With r²SCAN, we obtain for the Si_Ge–F_i pair in Ge (at the measured lattice, charge +1, C1 symmetry, atom: the defect's F, with 1 Si and 1 Ge as neighbours) a single-atom (Einstein) wavenumber (stiffest axis, with all other atoms held) of 544 cm-1, a single-atom (Einstein) wavenumber (middle axis, with all other atoms held) of 149 cm-1 and a single-atom (Einstein) wavenumber (softest axis, with all other atoms held) of 97 cm-1.